## Ni3PdInBi (space group P-6m2)
HSE results
density of states within about 0.2 eV of the Fermi level: 0.490 states/eV per atom

## IrSi (space group #59), lattice parameters set to NiSi values
r²SCAN results
density of states within about 0.2 eV of the Fermi level: 0.680 states/eV per atom
mean Fermi velocity: 3.769 10⁵ m/s

## InTlS (space group #12)
DFT-LDA results
density of states within about 0.2 eV of the Fermi level: 0.154 states/eV per atom

## Sn₃PtSr (space group #107)
LAK results
density of states within about 0.2 eV of the Fermi level: 0.307 states/eV per atom

## Pb₃Ti₅ (space group #65)
GGA-PBEsol results
remark: doubtful: the average over energy may be far from the value at the Fermi level itself, and can even change the other way
density of states within about 0.2 eV of the Fermi level: 1.165 states/eV per atom

## Cu₇W (space group #225)
GGA-PBEsol results
density of states within about 0.2 eV of the Fermi level: 1.015 states/eV per atom

## Sn₂HfTe₆ (space group #12), uniaxially strained by -0.5% along [001]
HSE06+D3(BJ) results
remark: doubtful
density of states within about 0.2 eV of the Fermi level: 0.286 states/eV per atom

## Ruddlesden-Popper MoSr₂O₄
TPSS results
density of states within about 0.2 eV of the Fermi level: 0.364 states/eV per atom

## IrCo₃Ti₂ (space group #166)
MS-B86bl results
density of states within about 0.2 eV of the Fermi level: 1.316 states/eV per atom

## ordered MnS₀.₇₅Se₀.₂₅ (space group #156)
GGA-PBEsol results
density of states within about 0.2 eV of the Fermi level: 0.481 states/eV per atom
spin polarisation near the Fermi level: -52.67 %
largest spin moment on one atom: 4.314 μB

## Bi₂ZnHf₆ (space group #189)
r²SCAN results
density of states within about 0.2 eV of the Fermi level: 0.413 states/eV per atom
shear modulus (Hill average): 60.80 GPa
Young's modulus (Hill average): 155.1 GPa
elastic constant C11: 202.8 GPa
elastic constant C12: 86.45 GPa
elastic constant C13: 77.83 GPa

## Nb₂NiSe₆ (space group #12)
rVV10 results
density of states within about 0.2 eV of the Fermi level: 0.252 states/eV per atom

## MnTlOSe (space group #129)
PBEsol+U+SOC results
density of states within about 0.2 eV of the Fermi level: 0.493 states/eV per atom
largest spin moment on one atom: 4.351 μB
largest orbital moment on one atom, in size: 0.015 μB

## MgCd2Zn6 (space group C2/m)
GGA-PBEsol results
density of states within about 0.2 eV of the Fermi level: 0.248 states/eV per atom

## NiAs-type SnIr, P = 6 GPa
DFT-LDA results
density of states within about 0.2 eV of the Fermi level: 0.371 states/eV per atom
mean Fermi velocity: 8.153 10⁵ m/s

## Cd₂Hg₂S₃Se (space group #123)
GGA-PBEsol results
density of states within about 0.2 eV of the Fermi level: 0.274 states/eV per atom

## TiV5Ge2 (space group P-4m2), at 12 GPa
r²SCAN results
density of states within about 0.2 eV of the Fermi level: 1.314 states/eV per atom

## In₃Zn₃Ag₂ (space group #155), lattice parameters set to Ag₂Zn₃Al₃ values
HSE results
density of states within about 0.2 eV of the Fermi level: 0.116 states/eV per atom

## Sc5Cu4Al (space group P4/mmm), +4.5% uniaxial strain along [100], other dimensions held
SG4 results
density of states within about 0.2 eV of the Fermi level: 0.738 states/eV per atom
energy relative to the unstrained cell: 12.78 meV/atom
uniaxial stress, positive in tension: 5.265 GPa

## CrRu2ZnN (space group P4/mmm)
GGA-PBEsol results
density of states within about 0.2 eV of the Fermi level: 0.621 states/eV per atom
spin polarisation near the Fermi level: 27.01 %
elastic constant C13: 111.2 GPa
elastic constant C33: 489.2 GPa
elastic constant C44: 94.54 GPa
largest spin moment on one atom: 1.798 μB

## YGaSn (space group P6/mmm)
AM05 results
density of states within about 0.2 eV of the Fermi level: 0.458 states/eV per atom

## PdRuY (space group #74)
optB88-vdW results
density of states within about 0.2 eV of the Fermi level: 0.718 states/eV per atom

## W2CoPt2Si4 (space group P3m1), on the lattice of W2CoNi2Si4
DFT-LDA results
density of states within about 0.2 eV of the Fermi level: 0.396 states/eV per atom

## LaMnNP (space group P4/nmm), +3% biaxial strain in the (001) plane
HSE results
density of states within about 0.2 eV of the Fermi level: 0.149 states/eV per atom
spin polarisation near the Fermi level: -6.88 %
largest spin moment on one atom: 1.953 μB